First-principles data

HSE06-D3(BJ)//r2SCAN+rVV10 with a CCSD(T) cluster correction run on α-quartz SiO2(10-10) with 7.6 vicinal silanols per nm², etch step (*O)3Si(OH) + H2O(g) + H2O(g) → (*O)2Si(OH)2 + *OH + H2O(g) (H2O breaking the Si-O back bond, with a second H2O as the proton's relay), 1.31 nm² cell (remark: not checked against measurements) finished: co-adsorption energy of both molecules before reaction (negative if bound) = -1.20 eV, reaction energy (from the separated reactants to the separated products) = 1.93 eV, reaction energy (from the separated reactants to the adsorbed products, before desorption) = 1.21 eV
HSE06-D3(BJ)//r2SCAN+rVV10 with a CCSD(T) cluster correction run on β-Si3N4(0001) with 6.0 NH2 and 6.0 NH per nm², etch step (*N)2(*NH)SiF + HF(g) + H2O(g) → (*N)2SiF2···*NH2 + H2O(g) (HF adding across the Si-N back bond (to *NH), with H2O as the proton's relay; biaxially strained by -2%), 1.44 nm² cell (remark: not checked against measurements) finished: co-adsorption energy of both molecules before reaction (negative if bound) = -1.20 eV